First-principles data

formula & space group & system & theory & remark & result \\
\hline
SnGe4Se3Te2 & I4mm & -1% biaxial strain in the (110) plane & r2SCAN meta-GGA & - & out-of-plane strain ε⊥ for the (110) orientation 0.058 % \\
trigonal NiCu₂In₃ & P3m1, #156 & - & DFT (PBEsol) & - & ΔHf 0.21 eV atom⁻¹ \\
Pu3Al & P4mm & +3.6% biaxial strain in the (001) plane & DFT (PBEsol) & - & total magnetic moment per atom 0.00 μB per atom \\
2H-niobium disulphide & - & - & r2SCAN meta-GGA & doubtful: it includes the strain energy of another functional's geometry & relative total energy (R3m phase taken as zero) 0.19 meV per atom \\
YSc2GaN4 & P1 & Cm order with 46% unlike pairs & r2SCAN meta-GGA & - & energy measured from that of the Cm ordering with an unlike-pair fraction of 54% 21.04 meV per atom \\
tetragonal ZnNiPd₆ & P4/mmm, #123 & - & r2SCAN+SOC & - & total magnetic moment per atom 0.28 μB per atom \\
cubic ordered Zr₀.₇₅Ti₀.₂₅O₂ & P-43m, #215 & (001)-plane biaxial strain: -1.2% & MN15-L & doubtful & me* 2.74 m₀ \\
trigonal Ba₂Mg₆In & P-3m1, #164 & - & HISS & - & calculated band gap Eg 0.00 eV \\
triclinic C₁₂H₁₄N₄O₆Hg & P-1, #2 & - & rVV10 & - & Hill shear modulus 6.44 GPa; VRH-averaged elastic modulus E 17.11 GPa; Poisson's ratio (Hill) 0.328 \\
trigonal TiMoS₂Te₂ & P3m1, #156 & - & RPA@r2SCAN & - & ΔHf -0.80 eV atom⁻¹ \\
Lu2C & R-3m & - & r2SCAN meta-GGA & - & elastic stiffness c13 24.36 GPa; elastic stiffness c33 141.1 GPa; elastic stiffness c44 23.36 GPa; Poisson's ratio (Hill) 0.261; isotropic aggregate VP 3.752 km/s; isotropic aggregate VS 2.135 km/s \\
monoclinic ScSb₃Se₄TeS & Pm, #6 & at p = 4.5 GPa & MACE-MPA-0+D3(BJ) (machine-learned potential) & - & average volume per atom 23.9 Å^3/atom \\
CoNiPt2 & P-6m2 & - & TM & doubtful: it includes the strain energy of another functional's geometry & ΔHf -0.01 eV atom⁻¹ \\
orthorhombic ordered Mg₀.₂Zn₀.₄Hg₀.₄Te & Imm2, #44 & - & HSE06 hybrid DFT & - & calculated direct gap Eg,dir 1.237 eV \\
tetragonal Sc₂FeZn₄Ge₂ & I4/mmm, #139 & constrained to the Sc₂FeAl₄Ge₂ lattice & vdW-DF2 & - & total magnetic moment per atom 0.23 μB per atom \\
trigonal Mg₂SiS₄ & P-3m1, #164 & -2% axial strain in the [11-20] direction & DFT-LDA & - & calculated band gap Eg 2.06 eV \\